Simulation summary

Compound  System  Theory  Remark  E_vac(with adsorbate) − E_vac(without adsorbate) [eV]
CH3-functionalized a-SiO2 with 4.1 Si-CH3 sites per nm²  adsorbed atomic O, coverage 0.69 per nm²  r2SCAN on r2SCAN+rVV10 geometries  one small patch, and a learned potential made the glass; at best metastable, as a reacted form is lower; a bond of the surface opens  0.08
hydroxylated m-HfO2(-111) slab with 2.3 singly coordinated and 2.3 bridge-bonded OH groups per nm² of surface  intact adsorbed O3, coverage 0.76 per nm²  r2SCAN on r2SCAN+rVV10 geometries  -  -0.28
bare amorphous Al2O3  reacted SiH4 (split into SiH3 (on O) and H (on Al)), coverage 0.90 per nm²  r2SCAN on r2SCAN+rVV10 geometries  one small patch, and a learned potential made the glass; other products may be lower  -0.14
clean (100) surface of silicon with p(2×2) ordering of buckled dimers  intact adsorbed AsH3, coverage 0.85 per nm²  r2SCAN on r2SCAN+rVV10 geometries  at best metastable, as a reacted form is lower  -0.76
amorphous InGaZnO4 with 6.9 OH groups/nm²  intact adsorbed C2H4, coverage 0.86 per nm²  r2SCAN on r2SCAN+rVV10 geometries  one small patch, and a learned potential made the glass; the surface is metastable, as it has a lower form; a bond of the surface opens  -0.21
β-Si3N4 (0001) with surface densities of 6.0 nm⁻² for NH2 and 6.0 nm⁻² for NH  intact adsorbed TaCl5, coverage 0.67 per nm²  r2SCAN on r2SCAN+rVV10 geometries  a bond of the surface opens  2.13
bare AlN(10-10)  intact adsorbed MeOH, coverage 1.08 per nm²  r2SCAN on r2SCAN+rVV10 geometries  at best metastable, as a reacted form is lower  -1.00
hydroxylated wz-ZnO(0001) (5.6 μ-OH nm⁻²)  reacted HBr (split into Br (on Zn) and H (on O)), coverage 0.92 per nm²  r2SCAN on r2SCAN+rVV10 geometries  the slab has an unscreened polarization field; other products may be lower  0.82